Calculated properties

Formula, Case, Functional, Remark, Result
N* on Mo(321) with 9.0 pre-adsorbed C* per nm², slab cell with a surface area of 1.11 nm², r2SCAN+rVV10//rev-vdW-DF2, the same calculation in rev-vdW-DF2 missed its lab check on clean surfaces; the surface itself rearranges; the search may have missed a lower arrangement of the layer; may include a further rebuilding of the surface, formation energy with NH3(g) and H2(g) as reference states -0.47 eV; shift in adsorption energy vs. the clean surface (positive if weaker) 0.39 eV
CH2N/Al3Sc(111) with mixed Al/Sc termination, -, RPBE//rev-vdW-DF2, the same calculation in rev-vdW-DF2 missed its lab check, "formation energy referenced to gas-phase CH4, NH3 and H2 1.56 eV"
NCCN(ads) on Rh(211), -, r2SCAN+rVV10//rev-vdW-DF2, the same calculation in rev-vdW-DF2 missed its lab check; the slab's lower magnetic state isn't used, "formation energy referenced to gas-phase NH3, CH4 and H2 4.56 eV"
surface-bound CH3NCH on aluminum-terminated RuAl(100), -, rev-vdW-DF2, this method missed its lab check, "formation energy referenced to gas-phase CH4, NH3 and H2 1.80 eV"
O_i in a-InGaZnO4, "at a site where it rests at charge 0 as a peroxide ion, with O bonded to Ga at 1.95 Å, In at 2.29 Å, and O bonded to Ga at 1.90 Å, Zn at 1.97 Å, Fermi level at the conduction band minimum, against ½O2", HISS, "a learned potential made the glass; not checked against measurements, and a related check on crystals missed; a single hole may be bound too weakly; one site in one model", formation energy in charge state -1 0.15 eV
Ti(C2H5)I3 on Al-terminated γ-TiAl(110), -, rev-vdW-DF2, this method missed its lab check, "formation energy (reference phases: Ti(s), CH4(g), HI(g), H2(g)) -4.37 eV"
SiN(CH3)2(ads) on PtSi(011) (b < a < c setting) with outermost Si layer, -, optB88-vdW//rev-vdW-DF2, the same calculation in rev-vdW-DF2 missed its lab check, formation energy w.r.t. CH4(g) + NH3(g) + SiH4(g) + H2(g) 0.60 eV
CH3N(CH)CH2(ads) on Cu(111), -, r2SCAN+rVV10//rev-vdW-DF2, the same calculation in rev-vdW-DF2 missed its lab check, "formation energy referenced to gas-phase CH4, NH3 and H2 4.43 eV"
N_O in amorphous In-Zn oxide (In:Zn = 1:1), "O site with d(O–Zn) = 1.93 Å and d(O–In) = 2.11, 2.13, 2.62 Å in the defect-free cell, ε_F at CBM, μ = ½E(N2) and ½E(O2)", DD-PBE0, "a learned potential made the glass; not checked against measurements, and a related check on crystals missed; a single hole may be bound too weakly; one site in one model", formation energy in charge state 0 4.64 eV
COOH adsorbed on Si-terminated NbSi2(10-12), -, r2SCAN+rVV10//rev-vdW-DF2, the same calculation in rev-vdW-DF2 missed its lab check, "formation energy referenced to gas-phase H2O, CH4 and H2 1.41 eV"
an interstitial O2 molecule in amorphous In-Zn oxide (In:Zn = 1:3), "at a site beside a void where it rests at charge 0 as a triplet O2 molecule, with O bonded to no metal, and O bonded to no metal, Fermi level at the conduction band minimum, against O2 gas", HISS, "a learned potential made the glass; not checked against measurements, and a related check on crystals missed; without dispersion; one site in one model", formation energy in charge state 0 1.31 eV; formation energy in charge state -1 0.57 eV; formation energy in charge state -2 -0.21 eV
SiH3 adsorbed on W(110), -, r2SCAN+rVV10//rev-vdW-DF2, the same calculation in rev-vdW-DF2 missed its lab check, formation energy with SiH4(g) and H2(g) as reference states -2.69 eV
MoNF4 adsorbed on Mo/N-terminated β-Mo2N(001), -, rev-vdW-DF2, this method missed its lab check, "formation energy (reference phases: Mo(s), HF(g), NH3(g), H2(g)) -5.08 eV"
(CH3)3CN_ad on the Si-terminated (112) facet of tetragonal MoSi2 in the presence of 16.9 preadsorbed silicon atoms per nm², slab cell with a surface area of 1.24 nm², RPBE//rev-vdW-DF2, the same calculation in rev-vdW-DF2 missed its lab check on clean surfaces; the surface itself rearranges; the layer rearranges into a lower form than its reference, "formation energy referenced to gas-phase CH4, NH3 and H2 3.19 eV; shift in adsorption energy vs. the clean surface (positive if weaker) -0.40 eV"
Ni(dmap) adsorbed on Al/Ni-terminated NiAl(110), dmap: 1-dimethylamino-2-propoxide, r2SCAN+rVV10//rev-vdW-DF2, the same calculation in rev-vdW-DF2 missed its lab check, "formation energy relative to Ni(s), CH4(g), H2O(g), NH3(g) and H2(g) 3.96 eV"
V_O near the a-HfO2/a-In3GaZn2O8 interface, "at a depth of 5.5 Å in amorphous In3GaZn2O8 from interface 2, with 1 Ga, 1 In and 1 Zn nearest neighbors, E_F = E_VBM of a-In3GaZn2O8, relative to molecular O2", hybrid DFT (HSE06), one site in one model; not checked against measurements, defect formation energy in charge state +1 1.06 eV; defect formation energy in charge state 0 3.29 eV
AlClI3/RhAl(110) with mixed Al/Rh termination, -, r2SCAN+rVV10//rev-vdW-DF2, "the same calculation in rev-vdW-DF2 missed its lab check; some starts fell apart, so it may be short-lived", "formation energy (reference phases: Al(s), HCl(g), HI(g), H2(g)) -7.19 eV"
Ir(CH3NC(CH3)NCH2) adsorbed on Ir(111), -, optB88-vdW//rev-vdW-DF2, the same calculation in rev-vdW-DF2 missed its lab check, "formation energy (reference phases: Ir(s), CH4(g), NH3(g), H2(g)) 4.38 eV"
fluorine interstitial defect in amorphous In-Ga-Zn oxide of metal composition In:Ga:Zn = 1:3:6, "site where it relaxes to a fluoride ion in charge state -1, d(F–Zn) = 2.11, 2.35 Å, d(F–In) = 2.15 Å, E_F = E_CBM, μ_F = ½E(F2)", hybrid DFT (HSE06), a learned potential made the glass; not checked against measurements; one site in one model, formation energy in charge state -1 -3.69 eV
Cl_O in amorphous Ga-Zn oxide (Ga:Zn = 1:5), "site-averaged, E_F at the CBM, relative to ½Cl2 and ½O2", hybrid DFT (HSE06), "a learned potential made the glass; not checked against measurements; some of its traps are shallow in r2SCAN, and may ionise in a larger cell", formation energy in charge state -1 2.39 eV
CH3CHCHC/TiN(100) with mixed N/Ti termination, -, rev-vdW-DF2, this method missed its lab check, formation energy with CH4(g) and H2(g) as reference states 4.96 eV
interstitial F in amorphous In-Ga oxide (In:Ga = 3:1), "at a site where it rests at charge -1 as a fluoride ion, with F bonded to In at 2.25 Å, In at 2.36 Å, In at 2.37 Å, Fermi level at the conduction band minimum, against ½F2", HISS, a learned potential made the glass; not checked against measurements; one site in one model, formation energy in charge state -1 -3.43 eV
N occupying the oxygen site in amorphous 2:3:1 In-Ga-Zn oxide, "host O site with Ga/Zn/Zn/In neighbours originally at 1.91/1.95/1.98/2.20 Å, E_F at CB minimum, w.r.t. ½N2 and ½O2", DD-PBE0, "a learned potential made the glass; not checked against measurements, and a related check on crystals missed; one site in one model", formation energy in charge state -1 2.89 eV
vacant O site near the boundary between non-crystalline SiO2 and non-crystalline InGaZnO4 (model 2), "d = 2.9 Å from interface 1 into a-SiO2, local coordination 2 × Si, E_F = E_V (a-InGaZnO4), μ ref. O2 molecule", hybrid DFT (HSE06), one site in one model; the defect moves or rebonds away from this site; not converged with the cell's size; not checked against measurements, defect formation energy in charge state +1 1.20 eV
V_O near the interfaces of a HfO2/SiO2 bilayer on Si(110), "3.5 Å into the amorphous HfO2 from interface 2, the first interface of SiO2 with HfO2, at a site bonded to 3 Hf, Fermi level at the VBM of Si, against O2 molecules", DFT (r2SCAN), one site in one model; a nearby site is lower; a lower state of another sort isn't counted; not checked against measurements, defect formation energy in charge state 0 6.80 eV
single water molecule incorporated molecularly or as two hydroxyl groups in amorphous indium gallium zinc oxide (In:Ga:Zn = 5:1:6), "at a site beside a void where it rests at charge 0 as a whole molecule, with O bonded to Zn at 2.05 Å, Zn at 2.29 Å, Fermi level at the conduction band minimum, against water vapour", HSE06 (relaxed in HSE06), "a learned potential made the glass; not checked against measurements, and a related check on crystals missed; without dispersion; one site in one model", formation energy in charge state 0 -1.06 eV
CHCC(ads) on Ru(10-11), -, r2SCAN+rVV10//rev-vdW-DF2, the same calculation in rev-vdW-DF2 missed its lab check, formation energy with CH4(g) and H2(g) as reference states 3.14 eV
H interstitial near SiO2 on polar-face 4H-SiC, "1.1 Å into the amorphous SiO2 from interface 2, the C face, (000-1), of 4H-SiC against SiO2, bonded to 1 O at charge +1, bonded to 1 O at charge -1, Fermi level at the VBM of 4H-SiC, against H2 molecules", DFT (r2SCAN), one site in one model; probably a metastable form; not checked against measurements, defect formation energy in charge state 0 1.59 eV
CCHCHCCHC(ads) on Co(0001), -, rev-vdW-DF2, this method missed its lab check, formation energy with CH4(g) and H2(g) as reference states 6.92 eV
O2 as a molecular interstitial in an amorphous oxide with cation composition In:Zn = 1:2, "at a site beside a void where it rests at charge 0 as a triplet O2 molecule, with O bonded to no metal, and O bonded to Zn at 2.34 Å, Zn at 2.44 Å, Fermi level at the conduction band minimum, against O2 gas", DD-PBE0, "a learned potential made the glass; not checked against measurements, and a related check on crystals missed; without dispersion; one site in one model", formation energy in charge state -1 0.53 eV; formation energy in charge state -2 -0.02 eV
Ta(NH2)Cp(CO) adsorbed on N-terminated ε-TaN(10-11), -, rev-vdW-DF2, this method missed its lab check, "formation energy relative to Ta(s), CH4(g), H2O(g), NH3(g) and H2(g) 2.35 eV"
an O vacancy near the interface of Si2N2O on Si(001), "0.5 Å into the amorphous Si2N2O from interface 2, at a site bonded to 2 Si, Fermi level at the VBM of Si, against O2 molecules", DFT (r2SCAN), one site in one model; not checked against measurements, defect formation energy in charge state 0 3.94 eV